Simulation summary

* otherwise H-covered 4H-SiC(000-1) with bilayer steps, band of the bend of CH bonded to three Si (2 modes per cell) at the reacting site after the step SiH4(g) → SiH3* + H* (at an atom of a step's edge and the lower terrace's nearest (bare Si and bare C); with very narrow terraces), 2.6 nm² cell: rev-vdW-DF2 (remark: not checked against measurements; the product may have lower forms) absolute IR intensity A per cell (E-field perpendicular to the surface) 0.2 km/mol
* Al at the Σ27(115)[1-10] STGB in fcc Cu, most open Cu substitutional site, solute coverage 1/1.00 nm⁻²: r2SCAN (remark: this method missed its lab check) solute binding energy relative to a substitutional site in bulk Cu, negative if bound -0.12 eV
* reaction 4 [Al(N(CH3)2)3]2(g) + TaI5(g) → Al3Ta(s) + 5 Al(N(CH3)2)2I(g) + 7 HN(CH3)2(g) + 7 CH3NCH2(g): RPBE//rev-vdW-DF2 (remark: this method missed its lab check, putting depositions too far uphill) ΔE_rxn (electronic) 8.74 eV, thermodynamic driving force as ΔG of reaction at 200 °C, each gas at 1 bar -4.11 eV, thermodynamic driving force as ΔG of reaction at 300 °C, each gas at 1 bar -6.59 eV, thermodynamic driving force as ΔG of reaction at 400 °C, each gas at 1 bar -9.04 eV
* a free-standing (101) film of 8 cation layers cut from non-polar orthorhombic (Pbcn) ZrO2, indexed on a 5.0 × 5.6 × 5.2 Å cell, with 3 H2O taken up on each face per 41 Å² cell: one-shot HSE06 on r²SCAN+rVV10 orbitals and geometries (remark: not checked against measurements; the Pbcn crystal isn't quite a minimum; sensitive to the arrangement of H; the k-mesh can miss a band edge) average ionization potential of the two surfaces 7.27 eV, average electron affinity (EA) of the top and bottom surfaces 1.20 eV, computed band-gap energy (counting any surface states) 6.1 eV
* amorphous HfO2 with 6.7 OH per nm², reaction BCl3 → BCl2* + Cl*, 1.19 nm² cell: optB88-vdW//r²SCAN+rVV10 (remark: not checked against measurements; one patch of a glass that a learned potential made; other bonds change too) reaction energy to the adsorbed products, relative to the separated reactants -2.04 eV
* wurtzite GaN [P63mc], interstitial Co, in its lowest form at each charge: HSE06 (remark: not checked against measurements) lowest principal value of the force dipole tensor at defect charge q = +2, Fermi level at the top of the valence band (positive when it dilates the crystal) 9.0 eV, intermediate principal value of the elastic dipole tensor (positive = expansive) for charge state +2, Fermi level at the VBM 16.9 eV, largest elastic dipole eigenvalue at charge +2, Fermi energy at the valence-band maximum (positive if the lattice expands) 16.9 eV
* *CH3CH2CH2CH → *CH3CH2CH2C + *H on the Al/Ni-terminated NiAl(110) facet: r²SCAN+rVV10//rev-vdW-DF2 (remark: not checked against measurements) reaction energy for separately adsorbed reactants and products -0.42 eV
* clean Mo(110) surface, MoO2Cl2 adsorbed on a full inhibitor layer of benzenethiol (bound by PhSH → C6H5* + S* + ½ H2; 2.0 per nm²), 1.54 nm² periodic slab, gas held at 10 Pa: transition-state theory on optB88-vdW//r²SCAN+rVV10 (remark: not checked against measurements; with estimated vibrations) log₁₀ of the equilibrium fractional surface coverage of the undissociated molecule at 400 °C, reactions excluded -0.5
* In-substituted wurtzite Al0.67Sc0.33N (4.17% cation-site substitution), σ = 0, monodomain, single SQS configuration, Al30Sc16In2N48: LDA (remark: not checked against measurements) e33 2.79 C/m2, e31 -0.81 C/m2, e15 -0.27 C/m2, substrate-clamped piezoelectric coefficient (e31,f) -2.89 C/m2
* amorphous In-Ga-Zn-O (In:Ga:Zn = 2:3:1), O atom (bonded to 3 Ga; 3.90 Å from the defect) at an O vacancy (charge +2; the missing O was bonded to 1 In and 2 Ga; nearest metals In at 2.2 Å, Ga at 2.2 Å, Ga at 2.3 Å, In at 3.4 Å and Zn at 3.4 Å): LAK on r²SCAN geometries (remark: such values missed their lab check; a learned potential made the glass) ¹⁷O quadrupolar coupling constant C_Q 5.11 MHz
* Sc-substituted wurtzite GaN (8.33% cation-site substitution), σ = 0, monodomain, single SQS configuration, Ga44Sc4N48: r²SCAN+rVV10 (remark: this method missed its lab check) piezo coefficient d33 4.0 pm/V, piezo coefficient d31 -1.9 pm/V, piezo coefficient d15 -3.3 pm/V, d33,f (clamped film, along c) 2.80 pm/V
* SiCl2I2* → SiCl2I* + I* on the Si/Ti-terminated C54-TiSi2(131) surface (lattice parameters a < b < c): RPBE//rev-vdW-DF2 (remark: an adsorbate has partly split; it probably has a faster way to split) activation barrier relative to the adsorbed reactant 0.01 eV
* amorphous Al2O3 with 7.2×10¹⁴ OH/cm², Mo(CO)6 adsorbed on a full inhibitor layer of butanoic acid (bound by nPrCOOH + OH* → C4H7O2* + H2O; 4.5 per nm²), simulation cell cross-section 1.11 nm²: r²SCAN+rVV10 (remark: one patch of a glass that a learned potential made; the slab has a lower form) minimum C(molecule)–H(inhibitor) distance 2.66 Å, z-position of the precursor Mo relative to the top heavy atom of the undisturbed layer 1.9 Å, total Bader charge of the adsorbed molecule -0.02 e
* InGaZnO4 quenched into the amorphous state at 3 K ps⁻¹, Zn atom (with a share of the trapped electrons; neighbours O at 2.01, 2.07 and 2.07 Å; nearest metal Ga at 2.40 Å; 1.41 Å from the defect) at an O vacancy holding one H (charge -1; as H on metal; the missing O was bonded to 2 In and 1 Zn; nearest metals Zn at 1.4 Å, Ga at 1.5 Å, In at 2.4 Å, Zn at 2.9 Å and Zn at 3.5 Å): HSE06 ΔSCF on r²SCAN geometries (remark: not checked against measurements; a learned potential made the glass; metals trap two of the electrons, and in HSE06 such forms are almost never as stable as charge +1; without the cell's charged background, about 0.2 eV higher per unit of positive charge) core-electron binding energy shift ΔCEBE of Zn 2p from the Zn mean in the defect-free film 0.03 eV
* low quartz (SiO2), C_O-N_O complex, charge 0, spin 1/2, about C1 symmetry, nucleus: O with 2 Si at 1.61 to 1.62 Å, 2.75 Å from the atom with the most spin: r²SCAN on HSE06 geometries (remark: in a test radical the isotropic part was over 25% off the all-electron value) ¹⁷O A_iso -5.85 MHz, ¹⁷O axial hyperfine parameter b with A∥ = a + 2b -3.83 MHz
* the reaction Ti(NH)Cl* → TiNCl* + H* on N/Ti-terminated TiN(100): harmonic transition-state theory on r²SCAN+rVV10//rev-vdW-DF2 (remark: the same calculation in rev-vdW-DF2 missed its lab check on barriers; the barrier may be too low, as DFT didn't follow the whole path) log10 of the forward rate constant in s⁻¹ at 200 °C 3.5, log10 of the forward rate constant in s⁻¹ at 300 °C 5.0, log10 of the forward rate constant in s⁻¹ at 400 °C 6.1, log10 of the reverse reaction rate per site in s⁻¹ at unit coverages and 300 °C 10.9